Simulation summary

rev-vdW-DF2 run on Be2B3C2N7 (P1) finished: enthalpy of formation = -0.85 eV per atom
r2SCAN+rVV10 run on YAg3Te3 (R3m) finished: enthalpy of formation = -0.59 eV per atom
DFT (r2SCAN) run on Ni2BaP8 (I4/mmm) finished: enthalpy of formation = -0.36 eV per atom
DFT (r2SCAN) run on Cu2GaAlSe4 (I-42m) finished: enthalpy of formation = -0.65 eV per atom
DFT (r2SCAN) run on ordered HgAs1.5P0.5 (Cm) finished: enthalpy of formation = 0.02 eV per atom
DFT (r2SCAN) run on BeCu2SiO4 (Pc) finished: enthalpy of formation = -1.92 eV per atom
r2SCAN+rVV10 run on PoO4Se (Pmc21) finished: enthalpy of formation = -0.93 eV per atom
DFT (r2SCAN) run on SiO2 (silicon dioxide) (P61) finished: enthalpy of formation = -3.05 eV per atom; vs experiment: SiO2 (alpha, P3121): formation enthalpy -910.94 kJ/mol (298 K)